Calculated properties

Cd3Hg2S5 in R3m, neutral S-on-Hg antisite (site 2 of 2), 30-atom cell, from the pure elements by MACE-MPA-0 (machine-learned potential) → energy of formation 1.96 eV
B1 LaAs, (110) slab, 10.9 Å thin film by DFT-PBE → vacuum work function 3.34 eV
La2O2S in C2/m, ε_biaxial = +1.2%, strain plane (10-10) by DFT-r2SCAN → calculated largest E_g near the Fermi energy 3.375 eV, calculated energy gap between occupied and unoccupied states 3.375 eV
Ti4NiPt3Si4 in P-43m by TASK → direction-averaged hole mass m_h (harmonic mean) 0.722 m0
CoCu in P2/m, (001) slab, 12.1 Å thin film by DFT-PBE → calculated E_g 0.00 eV
ordered Hf0.5Zr0.5Se2 in R-3m, neutral Zr monovacancy, vs. pure elements, 24 atoms/cell by DFT-PBE (remark: doubtful: it includes the strain energy of another functional's geometry) → energy of formation 2.18 eV
TiTaO4 in Cmmm by DFT-PBE → calculated E_g 0.00 eV
3R-AgInO2, neutral Ag-on-In antisite, 28-atom supercell by PBE+D4 → total spin moment m_s of the cell 2 Bohr magnetons, max. atomic spin moment m_s 0.598 Bohr magnetons
HfO2 in P42/nmc, (100) surface, 9.0 Å film by HSE06@PBE → calculated E_g 4.76 eV; vs experiment: bulk HfO2 (monoclinic, P21/c): band gap 5.7 eV
tetragonal BaO2, (001) slab, 10.4 Å thin film by HSE06@PBE → ionization energy 5.72 eV
Ga2AlAs3 in P3m1, (11-20) slab, 6.1 Å thin film by PET-OMat-S (machine-learned potential) → surface formation energy 0.64 J/m2
In2AlP2As in P3m1, (11-20) slab, 4.2 Å thin film by PBE0@PBE → ionization energy 6.27 eV
ordered GaP0.2As0.8 in R3m, (11-20) slab, 7.9 Å thin film by DFT-PBEsol → calculated smallest valence-to-conduction band gap at the same k-point 1.399 eV; vs experiment: bulk GaP0.2As0.8 (alloy, F-43m): band gap 1.65 eV (300 K, direct, electroreflectance)
Al4B4P5N3 in Imm2 by PET-OMat-S (machine-learned potential) (remark: doubtful: it includes the strain energy of another functional's geometry) → formation energy from the elements -0.28 eV atom⁻¹
LaScTiBiO6 in Pm by DFT-PBEsol → formation energy from the elements -2.88 eV atom⁻¹
MgIrAl2 in Fm-3m, neutral Ir monovacancy, vs. pure elements, 32 atoms/cell by DFT-PBE → energy of formation 0.80 eV